First-principles data

With DFT-r2SCAN, we obtain for CmCuZnP2 (P3m1, trigonal) a net magnetisation of 7 μB per formula unit, a magnetisation μ_0M of 0.90 T and a spin polarization P at the Fermi energy of 100 %.

Calculations on Cm4VO4Se4 (C2/m, monoclinic) with DFT-r2SCAN yield a net magnetisation of 0.00 μB per formula unit.

Calculations on SrAlCmO4 (I4mm, tetragonal) with DFT-r2SCAN yield a net magnetisation of 0.00 μB per formula unit.

Calculations on YAl2CmO6 (Imm2) with DFT-r2SCAN yield a net magnetisation of 7 μB per formula unit and a magnetisation μ_0M of 0.79 T.

Calculations on CeCmZr2O7 (Imma, orthorhombic) with r²SCAN+U yield a net magnetisation of 0.00 μB per formula unit.

Calculations on Cm2(C2O4)3·6H2O (P-1, triclinic) with r²SCAN+rVV10 yield a net magnetisation of 0.00 μB per formula unit.

With DFT-r2SCAN, we obtain for Cm2O2S (P-3m1) a net magnetisation of 0.00 μB per formula unit.

With r²SCAN+U, we obtain for RaNiCm2O5 (Immm) a net magnetisation of 0.00 μB per formula unit.

With r²SCAN+rVV10, we obtain for Cs8CmO6 (P-1, triclinic) a net magnetisation of 6 μB per formula unit and a magnetisation μ_0M of 0.17 T.

Calculations on Am3CmV4O16 (C222, orthorhombic) with DFT-r2SCAN yield a net magnetisation of 1 μB per formula unit and a magnetisation μ_0M of 0.034 T.

With DFT-r2SCAN, we obtain for K4Cm2(CO3)3F4 (C2, monoclinic) a net magnetisation of 0.00 μB per formula unit.

With DFT-r2SCAN, we obtain for Cm(CN2)Cl (P21/m, monoclinic) a net magnetisation of 0.00 μB per formula unit.

Calculations on PaCm2O6 (Immm, orthorhombic) with DFT-r2SCAN yield a net magnetisation of 13 μB per formula unit, a magnetisation μ_0M of 1.26 T and a spin polarization P at the Fermi energy of 100 %.

Calculations on CaGa3CmO7 (P21, monoclinic) with DFT-r2SCAN yield a net magnetisation of 0.00 μB per formula unit.

Calculations on RaCuCmO2(BO3) (P4bm) with DFT-r2SCAN yield a net magnetisation of 0.00 μB per formula unit.

Calculations on SrFe4Cm3O12 (Pm, monoclinic) with r²SCAN+U yield a net magnetisation of 6.97 μB per formula unit, a magnetisation μ_0M of 0.34 T and a spin polarization P at the Fermi energy of 2 %.

With DFT-r2SCAN, we obtain for CaAlCmO4 (I4mm) a net magnetisation of 0.00 μB per formula unit.

With DFT-r2SCAN, we obtain for K5CmMo4O16 (P2/m, monoclinic) a net magnetisation of 7 μB per formula unit and a magnetisation μ_0M of 0.19 T.

With r²SCAN+rVV10, we obtain for K2CmCl5 (Pnma, orthorhombic) a net magnetisation of 0.00 μB per formula unit.

Calculations on FeCm2SbO7 (Imma, orthorhombic) with r²SCAN+U yield a net magnetisation of 0.00 μB per formula unit.

Calculations on CrAmCmHfO6 (F-43m, cubic) with r²SCAN+U yield a net magnetisation of 3 μB per formula unit and a magnetisation μ_0M of 0.28 T.

With DFT-r2SCAN, we obtain for CmOCl (P4/nmm) a net magnetisation of 0.00 μB per formula unit.

With DFT-r2SCAN, we obtain for CaCm2H8 (Immm, orthorhombic) a net magnetisation of 0.00 μB per formula unit.

Calculations on YbCmV2O8 (I-4m2, tetragonal) with DFT-r2SCAN yield a net magnetisation of 6 μB per formula unit and a magnetisation μ_0M of 0.43 T.